Crystal & Symmetry & Case & Method & Result & experimental value \\
\hline
Sr2ZnOsO6 & I4/m & - & r2SCAN meta-GGA & density 7.09 g/cm^3; energy relative to competing phases -2 meV/atom; crystal binding energy relative to isolated atoms 5.18 eV/atom; DOS at the Fermi level 0.42 per eV per atom & - \\
titanium(II) sulfide (TiS) & P-6m2 & - & r2SCAN+rVV10 & ω$_p$,a 1.27 eV; intraband plasma frequency for b-axis polarisation 1.27 eV; c-axis plasma frequency 1.41 eV; maximum plasma frequency over all directions 1.41 eV & - \\
stannite Cu$_2$ZnGeTe$_4$ & - & (001) face & r2SCAN meta-GGA & ionization energy 4.72 eV & - \\
LiSn$_3$AsTe$_5$ & R3m & - & HSE06 hybrid DFT & ΔE$_f$ -0.29 eV/atom & - \\
FeCo3Ge & P213 & - & r2SCAN meta-GGA & density 8.60 g/cm^3; energy relative to competing phases 245 meV/atom; crystal binding energy relative to isolated atoms 4.46 eV/atom; DOS at the Fermi level 0.74 per eV per atom & - \\
Cu$_2$GaAlS$_4$ & I-4 & (102) face & r2SCAN+rVV10 & surface energy 0.82 J/m² & - \\
Ba$_2$WO$_5$ & Pnma & (100) face & r2SCAN meta-GGA & surface energy 0.59 J/m² & - \\
zinc-blende ZnS & F-43m & - & r2SCAN meta-GGA & κ$_{ph}$,a (300 K, r2SCAN BTE) 36.06 W/(m·K); b-axis κ$_l$ at T = 300 K obtained by solving the BTE with the r²SCAN functional 36.06 W/(m·K); lattice thermal conductivity along [001] at 300 K obtained by solving the BTE with r2SCAN force constants 36.06 W/(m·K); phonon MFP at 50% of cumulative κ$_L$ at 300 K from the Boltzmann transport equation with r2SCAN 289.8 nm; lattice contribution to the thermal conductivity at 300 K (directional average, single isotope per element, r2SCAN + BTE) 40.66 W/(m·K); 4-phonon to total scattering rate ratio for heat-carrying modes (phonon BTE, r2SCAN, 300 K) 18.5 % & thermal conductivity 0.27 W/(cm K) (cubic, 300 K), thermal conductivity 27 W/(m K) (m-ZnS grade) \\
MgZn$_2$Se$_3$ & Imm2 & - & r2SCAN+rVV10 & K$_0$ 61 GPa & - \\
Zr3Al & P63/mmc & - & r2SCAN meta-GGA & modulus of elasticity in shear 49 GPa; tensile modulus 126 GPa & Zr3Al (L1_2, Pm-3m): Young's modulus 135 GPa \\
NGO (NdGaO$_3$) & Pnma & - & r2SCANh & ΔE$_f$ -2.96 eV/atom & - \\
Cs$_2$Pd$_2$Sn & R-3m & - & r2SCAN+rVV10 & density 4.75 g/cm^3; energy relative to competing phases 21 meV/atom; crystal binding energy relative to isolated atoms 3.10 eV/atom; DOS at the Fermi level 0.65 per eV per atom & - \\
Ag$_2$CdZn$_3$Ga$_2$Se$_8$ & P1 & - & r2SCAN meta-GGA & net magnetic moment μ 0.00 μB per atom & - \\
AgAlP$_2$Se$_6$ & C2 & - & r2SCAN+rVV10 & lattice thermal conductivity along the most conductive direction at 300 K (BTE, r2SCAN) 1.06 W/(m·K) & - \\
Ba$_3$MoN$_3$ & P6$_3$/m & - & r2SCAN meta-GGA & theoretical bandgap energy 0.00 eV & - \\
Ba$_2$HfS$_4$ & I4/mmm & - & HSE06+D3 & ΔE$_f$ -2.24 eV/atom & - \\
CaMg$_2$Ga$_2$N$_4$ & P4$_2$/m & - & HSE06 hybrid DFT & net magnetic moment μ 0.00 μB per atom & - \\
PrGaSi & Cmcm & - & r2SCAN meta-GGA & density 5.39 g/cm^3; energy relative to competing phases 313 meV/atom; DOS at the Fermi level 0.29 per eV per atom & - \\
Ca$_2$Cu$_2$Si$_3$ & Cmcm & - & phonons alone in r2SCAN, at 300 K & electronic mean free path ℓ at T = 300 K calculated with r²SCAN 8.9 nm & - \\
Bi$_2$O$_2$(SO$_4$) & C2/c & - & HSE06 hybrid DFT & volume per atom 13.3 A^3/atom & - \\
HoFeCo & Imma & (121) surface & r2SCAN meta-GGA & surface energy 1.73 J/m² & - \\
La$_2$Fe$_2$Co$_{15}$ & R-3m & - & r2SCAN+DMFT at 600 K with a fixed double counting, paramagnetic, with an assumed rate for phonons & electrical resistivity at 600 K from dynamical mean-field theory 76 μΩ cm; S (DMFT, 600 K) 1.4 uV/K & - \\
Pb6Te5 & C2/m & (131) surface & r2SCAN+rVV10 & surface energy 0.31 J/m² & - \\
Pt2Se3 & Pmmn & - & optB86b-vdW & density 8.88 g/cm^3; energy relative to competing phases 171 meV/atom; DOS at the Fermi level 0.20 per eV per atom & - \\
beta-nickel diphosphate & - & - & HSE06, on the structure from r2SCAN+U, of the electrons alone, at long wavelengths & n$_{max}$ − n$_{min}$ 0.026; refractive index n 1.762 & - \\
Sc4SbS2 & C2/m & - & r2SCAN+rVV10 & net magnetic moment μ 0.00 μB per atom & - \\
(C$_6$H$_{16}$O$_2$N$_4$)F$_2$ & P2$_1$/c & gap: G0W0 & the Bethe-Salpeter equation (on r2SCAN's bands, from G0W0's gap) & theoretical first bright exciton energy (based on the G0W0 gap) 5.82 eV & - \\
AgInSeS & Cc & - & r2SCAN+rVV10 & ΔE$_f$ -0.53 eV/atom & - \\
Bi2Se2S & Pnma & - & HSE06 hybrid DFT & theoretical bandgap energy 1.54 eV & - \\
WAl5 & P6322 & (11-21) surface & r2SCAN meta-GGA & surface energy 1.75 J/m² & - \\
InAsTe3 & P21/m & - & r2SCAN+rVV10 & K$_0$ 32 GPa & - \\
BaGe$_2$P$_2$ & P4$_2$mc & - & HSE06 hybrid DFT & theoretical bandgap energy 1.25 eV & - \\